Calculated properties

Formula	Space group	Case	Method	E_vac − E_CBM [eV]
monoclinic As1 S6 Sb3	P2_1/m	2D sheet, 1 layer thick	HSE06+D3(BJ)	4.31